At the DD-RSH-CAM level, Gd on Zr's site in ZrSiO4 [I41/amd] (remark: a lower state may be missing; a charge may not be stable; this method missed its lab check on levels) shows a ZPL energy for electron capture by the 0 charge state of 6.57 eV, a reorganization energy for electron capture by the q = 0 defect of 1.49 eV, a mean phonon energy of the q → q − 1 electron-capture transition with q = 0 of 77 meV, a lower-bound estimate of the Huang–Rhys parameter S for electron trapping in charge state 0 of 19.5, a classical barrier height E_b for radiationless electron capture at defect charge 0 of 4.32 eV and a peak photon energy emitted if electron capture by the 0 charge state is radiative of 5.08 eV. According to r²SCAN+rVV10, the reaction O-H* + Hf(MeCp)2Me2 → O-Hf(MeCp)2Me* + CH4 (Hf(MeCp)2Me2 = dimethylbis(methylcyclopentadienyl)hafnium) at a full inhibitor layer of acetic acid (bound by AcOH + OH* → C2H3O2* + H2O; 3.4 per nm²), less one molecule per cell, on amorphous SiO2 film surface with an areal OH density of 4.1/nm² (surface cell area 1.45 nm²) (remark: not checked against measurements; one patch of a glass that a learned potential made; the separated products may be too high; the slab has a lower form) has a ΔE, separated reactants → separated products of -2.13 eV. According to PBEsol + Boltzmann transport with electron-phonon scattering, Sr2N [R-3m] (remark: the same calculation in r2SCAN missed its lab check on Hall coefficients for a constant mean free path; without dispersion, so weakly bound layers or chains may lie too far apart; so anisotropic that a polycrystal's value can lie far from the mean) has an ordinary low-field Hall coefficient R_H for B ∥ a at 295 K (negative for electrons) of -8.21 ×10⁻¹⁰ m³/C, a low-field ordinary Hall coefficient R_H at 295 K for B ∥ c of -5.68 ×10⁻¹⁰ m³/C, a direction-averaged initial slope dρ_H/dB of the ordinary Hall resistivity at 295 K (negative if electron-like) of -7.37 ×10⁻¹⁰ m³/C and a phonon-limited Hall mobility at 295 K from direction-averaged transport coefficients of 81 cm²/Vs. At the rev-vdW-DF2//r²SCAN+rVV10 level, the reaction N-H* + Mo(MeCp)(CO)2(NO) → N-Mo(CO)2(NO)* + MeCpH (Mo(MeCp)(CO)2(NO) = dicarbonyl(methylcyclopentadienyl)(nitrosyl)molybdenum) on a-Si3N4 with 4.3 NH2/nm² and 4.3 NH/nm² (surface cell area 1.16 nm²) (remark: not checked against measurements; its edge-sharing tetrahedra may be unusually reactive; one patch of a glass that a learned potential made; the slab has a lower form) shows a ΔE_r for forming the adsorbed products from the non-interacting reactants of 0.42 eV, a ΔE, separated reactants → separated products of 0.68 eV, an overall energy change from isolated reactants to isolated products (with annealing of the surface) of 0.37 eV and a product desorption energy of 0.26 eV. At the LAK on r²SCAN geometries level, an O atom (bonded to 2 In, 1 Ga and 1 Zn; 2.85 Å from the defect) at interstitial H (charge -1; as a hydroxyl; nearest metals Zn at 2.5 Å, Zn at 2.5 Å, Zn at 2.6 Å, In at 2.7 Å and In at 2.7 Å) in non-crystalline In–Ga–Zn oxide with [In]:[Ga]:[Zn] = 2:1:3 (remark: such values missed their lab check; a learned potential made the glass; metals trap two of the electrons, and in HSE06 such forms are almost never as stable as charge +1; includes a lasting rearrangement of the glass) shows a ¹⁷O quadrupole coupling C_Q (eQV_zz/h) of -1.57 MHz. At the PBEsol (partly with r²SCAN force constants) + T-matrix and Boltzmann transport level, N substituting for P in zinc-blende InP (neutral, defect concentration 1 × 10²⁰ cm⁻³) (remark: the same calculation in r2SCAN missed its lab check) shows a drop in κ_lat at T = 300 K of 35 % and a thermal resistivity increment ΔW (300 K) of 10 m K/kW. At the CCSD(T)//ωB97X-D3(BJ) level, the formation of the Co(OH)2⁺/O⁻ ion pair in electron collisions with free CoO(OH)2 molecules (remark: not checked against measurements; some of this molecule's thresholds have a large triples correction) shows a thermochemical reaction threshold ΔE(0 K) of 10.61 eV. According to LAK on r²SCAN geometries, a Ga atom (bonded to 4 O; 3.30 Å from the defect) at an O vacancy (charge 0; the missing O was bonded to 3 In and 1 Ga; nearest metals In at 1.8 Å, In at 2.0 Å, In at 2.2 Å, Ga at 2.4 Å and Ga at 3.3 Å) in amorphous InGaZnO4 (remark: such values missed their lab check; a learned potential made the glass) has a ⁷¹Ga NMR quadrupolar coupling parameter C_Q of 20.3 MHz. According to r²SCAN ΔSCF on r²SCAN+rVV10 geometries, a surface Zn atom (bonded to 3 O, and to N of the adsorbate; level with the adsorbate-free surface's top heavy atom; Zn-O 1.94 to 2.06 Å, Zn-adsorbate N 2.03 Å) beside the adsorbed product of the step Hf(NMe2)4 → Hf(NMe2)3* + NMe2* on bare (10-10) facet of hexagonal wurtzite ZnO (at a coverage of 0.75/nm²) (remark: its lab check passed, but had no case like this; the product may have lower forms) has a XPS chemical shift of Zn 2p3/2 from the substrate component of 0.47 eV, an initial-state term of ΔE_B(Zn 2p3/2) relative to the substrate line of 0.57 eV and a final-state component of the Zn 2p3/2 CLS (referenced to the substrate line) of -0.10 eV. According to optB88-vdW//rev-vdW-DF2, N2 adsorbed on Al-terminated Al3Ta(110) (remark: the same calculation in rev-vdW-DF2 missed its lab check) has an adsorption energy E_ads (negative = bound) of -0.14 eV and a formation energy referenced to gas-phase NH3 and H2 of 1.40 eV. At the r²SCAN+rVV10 level, the reaction O-Hf(NMe2)3* → O-HfH(NMe2)2* + MeN=CH2 (β-hydride elimination; following O-H* + Hf(NMe2)4 → O-Hf(NMe2)3* + HNMe2; the grafted Hf is bonded to two O of the surface) on hydroxylated monoclinic HfO2(-111), with 2.3 terminal OH and 2.3 bridging OH per nm² (1.31 nm² cell) (remark: the saddle may be that of another motion) shows a TS distance between the Hf and H atoms that become bonded of 1.92 Å, a R(C-H) in the transition-state geometry, bond broken of 2.28 Å, a R(Hf-N) in the transition-state geometry, bond broken of 2.42 Å and a lower limit of the transition-state imaginary frequency of 191 1/cm. At the r²SCAN+rVV10 level, the reaction GaCH3(g) + H* → GaH(CH3)* (insertion in a surface bond) at a surface Ge atom next to Si on H-covered Si(001)-2×1 (2.36 nm² cell) (remark: not checked against measurements) shows an energy of adsorption of the unreacted species (exothermic taken as negative) of -0.68 eV and a reaction energy relative to the separated reactants of -1.49 eV.